Q: What does PET-OMAD-S (machine-learned potential) give for CsNaSe (space group P-6m2, No. 187)?
A: The lowest optical phonon at the zone centre (negative if imaginary) is 51.99 cm⁻¹, the mean lattice thermal conductivity at 300 K is 0.793 W/(m K), the lattice thermal conductivity across the c axis at 300 K is 0.808 W/(m K), the lattice thermal conductivity along the c axis at 300 K is 0.763 W/(m K) and the mean lattice thermal conductivity at 300 K with a single isotope of each element is 0.797 W/(m K).

Q: What does hybrid DFT (HSE06) give for BaFeRhP2 (space group I-4m2, No. 119)?
A: The lowest optical phonon at the zone centre (negative if imaginary) is 87.00 cm⁻¹.

Task: estimate the hybrid DFT (HSE06) result for Rb2CuBi (space group Cmcm, No. 63).
Answer: lowest optical phonon at the zone centre (negative if imaginary) 34.57 cm⁻¹

Task: estimate the HSE06+D3(BJ) result for AgAuS2 (space group C2/m, No. 12) (uniaxially strained by +1% along [100]).
Answer: lowest optical phonon at the zone centre (negative if imaginary) 37.67 cm⁻¹